Calculated properties

Q: What does rev-vdW-DF2 give for tetragonal Au₃NbW₂ (space group No. 123)?
A: The theoretical E_g is 0.00 eV.

Task: estimate the r2SCAN result for tetragonal AuCa₂CuN (space group No. 123).
Answer: density of states N(E) averaged over approximately E_F ± 0.2 eV 0.426 states/eV per atom, direction-averaged Drude plasma frequency 4.384 eV, unscreened plasma frequency along c 5.806 eV, (ρλ)_avg over directions 15.60 10⁻¹⁶ Ω m², ρ_0λ within the basal plane 22.61 10⁻¹⁶ Ω m² and (ρλ)_c 9.626 10⁻¹⁶ Ω m²

Q: What does AM05 give for LiCa2AgBr6 (space group R3) (on the lattice of LiCa2AgCl6)?
A: The theoretical smallest direct gap is 3.594 eV.

Q: What does PBEsol give for monoclinic CsF₈P₂Rb (space group No. 5) (remark: doubtful)?
A: The directional harmonic mean hole mass ⟨1/m_h*⟩⁻¹ is 6.588 m0.